First-principles data

At the PBEsol ΔSCF on r2SCAN+rVV10 geometries level, a surface N atom (bonded to H and 2 Si, and to In of the adsorbate; 0.8 Å below the adsorbate-free surface's top heavy atom) beside reacted InMe3 (split into C2H6In (on N) and CH3 (on Si)) on amorphous Si3N4 with 4.3 NH2 and 4.3 NH per nm² (coverage 0.86 per nm²) (remark: its lab check passed, but had no case like this; one small patch, and a learned potential made the glass; the surface is metastable, as it has a lower form; other products may be lower) shows a BE(N 1s) relative to E_vac of the surface prior to adsorption (single-line experimental calibration) of 402.29 eV and a ΔE_B(N 1s) relative to the substrate line of 1.13 eV.
At the PBEsol ΔSCF on r2SCAN+rVV10 geometries level, an N atom (in C9H24N3Zr; bonded to 2 C and Zr; N-C 1.44 to 1.45 Å, N-Zr 2.04 Å) of reacted Zr(NEtMe)4 (split into C9H24N3Zr (on O and Si) and C3H8N (on Si)) on dehydrated a-SiO2 surface carrying free OH groups (1.4 per nm²) alongside strained, exposed Si atoms (coverage 0.69 × 10¹⁴ cm⁻²) (remark: its lab check passed, but had no case like this; one small patch, and a learned potential made the glass; the surface is metastable, as it has a lower form; other products may be lower) shows a BE(N 1s) relative to E_vac of the surface prior to adsorption (single-line experimental calibration) of 403.07 eV.